r2SCAN+rVV10 predicts that rearranged fluorinated monoclinic HfO2(-111) with surface F, after 2-for-1 replacement of oxygen by fluorine (1.5 O replaced per nm²) (1.31 nm² cell) (remark: a rebuilt layer, which a real surface needn't reach) has a number of cleaved back bonds in the supercell of 3. r2SCAN+rVV10 predicts that AlN(10-10), with one OH on each top Al and one H on each top N, after replacing 1.1 OH per nm² by Cl (0.93 nm² cell) (remark: the starting surface has a lower form) has a number of cleaved back bonds in the supercell of 0.0. r2SCAN+rVV10 gives Si0.5Ge0.5(100), with OH on each dimer's Si and H on its Ge, on alternate sides of the row, after replacing 3.3 OH per nm² by Cl (1.23 nm² cell) (remark: one random arrangement of the alloy) a number of cleaved back bonds in the supercell of 0.0. r2SCAN+rVV10 gives silicon (100) surface, initially bare with p(2×2) buckled dimers, with 10.2 × 10¹⁴ H atoms/cm² adsorbed (1.18 nm² cell) (remark: a rebuilt layer, which a real surface needn't reach) a number of cleaved back bonds in the supercell of 2.